Computed values

1. ScAgCuIn [F-43m]: r2SCAN N(E) within ~0.2 eV of E_F 0.361 states/eV per atom, mean Fermi velocity ⟨v_F⟩ 6.274 10⁵ m/s
2. Sc4ZrO4 [I4/m]: LDA N(E) within ~0.2 eV of E_F 0.457 states/eV per atom
3. Rh3AsP [I212121], +2.4% biaxial strain in the (100) plane, other dimensions held: HISS N(E) within ~0.2 eV of E_F 0.324 states/eV per atom, strain energy 26.21 meV/atom, average in-plane stress (tensile positive) 11.56 GPa
4. Nb4WMo3 [P4/mmm]: r2SCAN N(E) within ~0.2 eV of E_F 0.619 states/eV per atom
5. In2AlAs3 [P-3m1]: HSE06 (remark: doubtful) N(E) within ~0.2 eV of E_F 0.420 states/eV per atom
6. LaHfN2 [R-3m]: r2SCAN N(E) within ~0.2 eV of E_F 0.263 states/eV per atom, mean Fermi velocity ⟨v_F⟩ 7.166 10⁵ m/s, polarization-averaged intraband plasma energy 5.274 eV, basal-plane Drude plasma energy ħω_p 5.622 eV, c-axis Drude plasma frequency 4.500 eV, orientation-averaged ρλ product 13.77 10⁻¹⁶ Ω m²
7. Al2W5 [R-3m]: OFR2 N(E) within ~0.2 eV of E_F 0.753 states/eV per atom
8. Hf2Zr2O [P4/mmm]: PBEsol N(E) within ~0.2 eV of E_F 0.715 states/eV per atom, modulus of rigidity (Hill average) 74.84 GPa, Young's modulus (Voigt–Reuss–Hill average) 191.0 GPa, elastic stiffness coefficient c11 223.4 GPa, elastic stiffness coefficient c12 97.79 GPa, elastic stiffness coefficient c13 104.7 GPa
9. HfAu2 [I4/mmm]: WC N(E) within ~0.2 eV of E_F 0.507 states/eV per atom, mean Fermi velocity ⟨v_F⟩ 3.076 10⁵ m/s
10. AuCu4 [I4/m]: AM05 N(E) within ~0.2 eV of E_F 0.293 states/eV per atom
11. Cr3MnGa2 [P4mm]: PBEsol N(E) within ~0.2 eV of E_F 0.750 states/eV per atom, modulus of rigidity (Hill average) 113.2 GPa, Young's modulus (Voigt–Reuss–Hill average) 289.2 GPa, elastic stiffness coefficient c11 361.4 GPa, elastic stiffness coefficient c12 143.9 GPa, elastic stiffness coefficient c13 161.6 GPa
12. RhPtNiAl3 [P3m1]: HISS N(E) within ~0.2 eV of E_F 0.365 states/eV per atom
13. WTiN [C2/m], on the lattice of WMoN: HSE06 N(E) within ~0.2 eV of E_F 0.442 states/eV per atom
14. BaPdAu2 [R-3m]: BEEF-vdW N(E) within ~0.2 eV of E_F 0.570 states/eV per atom, mean Fermi velocity ⟨v_F⟩ 5.021 10⁵ m/s, polarization-averaged intraband plasma energy 4.665 eV, basal-plane Drude plasma energy ħω_p 5.421 eV, c-axis Drude plasma frequency 2.554 eV, orientation-averaged ρλ product 14.66 10⁻¹⁶ Ω m²
15. Mo2Co [I4/mcm]: r2SCAN N(E) within ~0.2 eV of E_F 1.020 states/eV per atom, polarization-averaged intraband plasma energy 4.020 eV, basal-plane Drude plasma energy ħω_p 3.827 eV, c-axis Drude plasma frequency 4.380 eV, orientation-averaged ρλ product 9.191 10⁻¹⁶ Ω m², in-plane ρ_0 × λ (⊥ c) 10.07 10⁻¹⁶ Ω m²
16. TiCu2Al [P63/mmc]: HSE06 N(E) within ~0.2 eV of E_F 0.278 states/eV per atom
17. CsCo2P2 [I4/mmm], +1.6% uniaxial strain along [001]: HSE06 N(E) within ~0.2 eV of E_F 0.189 states/eV per atom, strain energy 1.220 meV/atom, axial stress under uniaxial loading (tensile positive) 1.256 GPa
18. CdHgBi2As2 [Pm]: r2SCAN (remark: doubtful: this method may have relaxed the cell to another structure than the given one) N(E) within ~0.2 eV of E_F 0.276 states/eV per atom
19. A15 V3Ge [Pm-3n], -1% uniaxial strain along [001]: rVV10 N(E) within ~0.2 eV of E_F 1.556 states/eV per atom, strain energy 0.643 meV/atom, axial stress under uniaxial loading (tensile positive) -1.656 GPa
20. Co2RhAl3 [Cmmm], on the lattice of Ru2RhAl3: PBEsol N(E) within ~0.2 eV of E_F 0.537 states/eV per atom
21. Si3C [C2/m], +1.5% biaxial strain in the (001) plane: PBEsol N(E) within ~0.2 eV of E_F 0.275 states/eV per atom
22. HfZrSe2Te2 [C2/m], -1.6% biaxial strain in the (100) plane: rVV10 N(E) within ~0.2 eV of E_F 0.193 states/eV per atom, strain energy 4.421 meV/atom, average in-plane stress (tensile positive) -1.541 GPa
23. Ta2WGe6 [C222]: WC N(E) within ~0.2 eV of E_F 0.291 states/eV per atom
24. SrPtAs [P-6m2]: HSEsol N(E) within ~0.2 eV of E_F 0.392 states/eV per atom, mean Fermi velocity ⟨v_F⟩ 7.460 10⁵ m/s
25. SrPd [R-3m]: HSE06 N(E) within ~0.2 eV of E_F 0.516 states/eV per atom
26. LaAu2Cd2 [I4/mmm], on the lattice of LaAu2Ag2: SOGGA N(E) within ~0.2 eV of E_F 0.436 states/eV per atom
27. TiPtCu4 [F-43m], +4.5% shear strain between [110] and [001]: PBEsol N(E) within ~0.2 eV of E_F 0.390 states/eV per atom, strain energy 5.697 meV/atom, shear stress τ 3.410 GPa
28. Pt3CuAl2 [P3m1]: r2SCAN+D3(BJ)-ATM N(E) within ~0.2 eV of E_F 0.446 states/eV per atom
29. Ta3MoAl2C2 [P3m1]: HSE06 N(E) within ~0.2 eV of E_F 0.289 states/eV per atom
30. LaPdInGa2 [I-4m2]: HSE06 N(E) within ~0.2 eV of E_F 0.337 states/eV per atom
31. BaGeF [R-3m]: PBEsol N(E) within ~0.2 eV of E_F 0.105 states/eV per atom
32. Zr3ZnGa3Ge2 [P-62m]: rSCAN N(E) within ~0.2 eV of E_F 0.508 states/eV per atom